First-principles data

Q: What does hybrid DFT (HSE06) give for Rb₃Na₆Sb₂AsO₁₂ (space group I222)?
A: The computed energy band gap is 4.51 eV.

Q: What does HISS give for the (100) surface of NbCrTe5 (space group P21/m) (8.8 Å film) (remark: doubtful: it includes the strain energy of another functional's geometry)?
A: The surface energy σ is 0.77 J m-2.

Task: estimate the DFT (r2SCAN) result for N replacing O (next to 1 Ge and 2 Zr) in Zr₂TiGeO₈ (space group Cmmm) (1 out of 32).
Answer: substitutional energy 5.02 eV

Q: What does hybrid DFT (HSE06) give for Ba₄Se₃Te (space group I4/mmm)?
A: The enthalpy of formation is -2.22 eV atom⁻¹.

Task: estimate the DFT (PBEsol) result for a neutral vacancy on the Ba sublattice in Ba₂Pd₄GaSb₃ (space group P4̄m2) (periodic cell with 30 atoms).
Answer: DOS within ~0.4 eV of EF 0.541 states/eV per atom

Task: estimate the DFT (r2SCAN) result for MnCo2CuN (space group P2/m).
Answer: unit-cell parameter a 3.728 Å, unit-cell edge length b 3.728 Å and c 3.890 Å

Task: estimate the DFT (PBEsol) result for Pb₂CdS₃ (space group Cmcm).
Answer: atomic volume 23.9 Å3/atom

Q: What does HISS give for Au replacing Pt in Pt₂In₃ (space group P3̄m1) (1 out of 18)?
A: The DOS within ~0.4 eV of EF is 0.174 states/eV per atom.